DFT results

Q: What does r2SCAN give for SrCa5 [Cm, monoclinic]?
A: The density of states at the Fermi level is 0.33 per eV per atom.

Q: What does r2SCAN give for LiCo6Ge6 [P6/mmm, hexagonal]?
A: The density of states at the Fermi level is 0.36 per eV per atom.

Task: estimate the r²SCAN+U result for CuMnFe4O8 [F-43m].
Answer: density of states at the Fermi level 0.073 per eV per atom

Q: What does r2SCAN give for URuSi [Pnma]?
A: The density of states at the Fermi level is 0.78 per eV per atom.

Task: estimate the r²SCAN+U result for Bi2MnTeO8 [C2/m, monoclinic].
Answer: density of states at the Fermi level 0.13 per eV per atom

Q: What does r²SCAN+rVV10 give for Ba4PdN [C2/m, monoclinic]?
A: The density of states at the Fermi level is 0.46 per eV per atom.

Task: estimate the r2SCAN result for Ti3VFe2 [P4/mmm, tetragonal].
Answer: density of states at the Fermi level 0.44 per eV per atom